DFT results

compound  case  functional  remark  molecular adsorption energy (negative if bound) [eV]
amorphous SiO2 with 4.1 OH per nm²  MoO2Cl2 adsorbed on a full inhibitor layer of bis(dimethylamino)dimethylsilane (bound by SiMe2(NMe2)2 + H* → SiC4H12N* + C2H7N; 2.1 per nm²), 1.45 nm² cell  rev-vdW-DF2//r2SCAN+rVV10  not checked against measurements; one patch of a glass that a learned potential made; the slab has a lower form  -0.75